When WCo3Si5 [I-4m2] is calculated with DFT-LDA, the formation energy is -0.51 eV atom⁻¹.
When NiGaSe2 [P-4m2] (at 3 GPa) is calculated with DFT (PBEsol), the volume is 19.8 A^3/atom.
When CaPdGa [P21/c] (+3% biaxial strain in the (100) plane) is calculated with r²SCAN+D3(BJ)-ATM, the volume is 21.0 A^3/atom.
We ran DFT (PBEsol) on Rb$_{2}$Li$_{2}$RhO$_{4}$ [C2/m, No. 12] and found that its magnetic moment per atom is 0.11 μ_B/atom.